Simulation summary

[r2SCAN] Si₂BP [I4̄2d]: elastic constant C11 = 235 GPa, elastic constant C12 = 71.5 GPa, elastic constant C13 = 70.9 GPa, elastic constant C33 = 233 GPa, elastic constant C44 = 125 GPa, elastic constant C66 = 126 GPa
[r2SCAN+rVV10] thallium calcium uranium telluride Tl₃Ca₂UTe₆ [C2/m]: electron m* (∥ b) = 2.2 m0, effective electron mass at 11° to the [101] direction = 5.2 m0, effective electron mass at 6° to the [101̄] direction = 6.0 m0
[r2SCAN] intermetallic YMg₁₁Ag [C2/m] (remark: metallic, and in good metals electrons carry most of the heat): bulk/shear modulus ratio = 1.40, longitudinal sound velocity = 5.78 km s⁻¹, S-wave velocity V_S = 3.50 km s⁻¹, average speed of sound = 3.87 km s⁻¹, Debye characteristic temperature = 407 K, minimum lattice thermal conductivity κ_min = 0.89 W m⁻¹ K⁻¹
[r2SCAN] intermetallic ScHfAl [I4mm]: mean Bader effective charge Q_B of Sc = 1.23 e, mean Bader effective charge Q_B of Hf = -0.13 e, mean Bader effective charge Q_B of Al = -1.10 e
[r2SCAN] rock-salt TbP: colour parameter L* = 65, color coordinate a* = 2, color parameter b* = 1, C* (CIELAB color) = 2
[r2SCAN] magnesium zinc silicide Mg₂ZnSi₂ [P1̄]: real part ε_1 of the complex permittivity for 633 nm light = 18, ε″(633 nm) = 27
[r2SCAN] yttrium palladium boride Y₂Pd₆B [Fm3̄m]: position of the reflectivity dip = 480 nm, reflectivity at the dip wavelength = 45 %
[r2SCAN] Ag5S [Cmmm]: ΔE_f = 0.01 eV/atom
[r2SCAN] intermetallic La₂AuZn [Pmma]: colour parameter L* = 84, color coordinate a* = -8, color parameter b* = 5, C* (CIELAB color) = 9
[r2SCAN+rVV10] lithium cerium protactinium selenide Li₃Ce₃PaSe₈ [R3̄m]: net magnetization = 0.27 μ_B/atom
[r2SCAN+U] bismuth nickel ruthenium oxide Bi₂NiRuO₈ [Cmmm]: principal EFG component V_zz at the Bi site = 20.2 ×10²¹ V/m², Bi quadrupolar asymmetry parameter η_Q = 0.70, absolute value of the nuclear quadrupole coupling constant of bismuth = 207 MHz, maximum bismuth nuclear quadrupole resonance (NQR) frequency = 33.0 MHz, principal EFG component V_zz at the Ni site = -5.96 ×10²¹ V/m², Ni quadrupolar asymmetry parameter η_Q = 0.10
[r2SCAN+rVV10] Tl2SnClF5 [I4mm]: energy separation ΔE to the next valence band = 0.00 eV
[r2SCAN+U] silver nickel fluoride Ag₆NiF₁₂ [R3̄]: Ag magnetic moment = 0.40 Bohr magnetons, Ni magnetic moment = -1.62 Bohr magnetons
[r2SCAN] intermetallic Ba₂CaAu₄Sn₃ [P4̄m2]: plasma energy = 3.53 eV, r.m.s. Fermi speed = 5.72 ×10⁵ m/s, figure of merit ρ_0λ = 23.9 ×10⁻¹⁶ Ω m², ħω_p,min = 2.90 eV, largest principal plasma frequency = 3.81 eV, ρ_0λ along the best axis = 20.5 ×10⁻¹⁶ Ω m²
[r2SCAN+U shifted to the HSE06 gap] Fe3O2(BO3) [P2/m]: calculated absorption onset relative to the band gap = 0.04 eV, direct-transition absorption onset at α = 10 × 10⁴ cm⁻¹ = 1.17 eV, coefficient of direct absorption for 589 nm light = 1.2 per μm, ideal solar cell efficiency for a 0.5 μm thick absorber with direct absorption only = 27.7 %
[r2SCAN] tetragonal NbRu: net magnetization = 0.15 T, P(E_F) = 34 %
[r2SCAN] calcium zinc fluoride Ca₂ZnF₈ [P1̄]: average volume per atom = 13.3 Å^3/atom
[HSE06] potassium scandium hafnium sulfide K₃Sc₃HfS₈ [R3̄m]: calculated E_g^dir = 2.55 eV, calculated E_g^SOC = 2.50 eV, calculated SOC-corrected minimum direct gap = 2.50 eV
[r2SCAN] yttrium gallium tin oxide Y₄GaSnO [Cmcm]: net magnetization = 0.048 T, P(E_F) = 68 %
[r2SCAN] yttrium zirconium nitride YZr₄N₆ [Cmcm]: g(E_F) = 0.11 per eV per atom
[r2SCAN] intermetallic Sr₂PdPt₂ [C2/c]: number of electrons in occupied 4d states per Pd atom = 9.5, mean energy of the filled palladium 4d states measured from the Fermi level = -2.44 eV, number of electrons in occupied 5d states per Pt atom = 9.4, mean energy of the filled platinum 5d states measured from the Fermi level = -2.72 eV
[r2SCAN] intermetallic Sr₆MgPd [Amm2]: net magnetization = 0.01 μ_B/atom
[r2SCAN] CrFeAlB2 [Amm2]: elastic constant C11 = 428 GPa, elastic constant C12 = 96.7 GPa, elastic constant C13 = 114 GPa, elastic constant C22 = 497 GPa, elastic constant C23 = 129 GPa, elastic constant C33 = 374 GPa
[r2SCAN] strontium iron carbide SrFe₂C₂ [I4/mmm]: mean Bader effective charge Q_B of Sr = 1.37 e, mean Bader effective charge Q_B of Fe = 0.64 e, mean Bader effective charge Q_B of C = -1.32 e